{"formula": "Al₆CuNiRu₂", "sg": "Amm2", "xc": "DFT (r2SCAN)", "near-Fermi-level density of states (DOS, window half-width ≈ 0.2 eV) [states/eV per atom]": 0.447}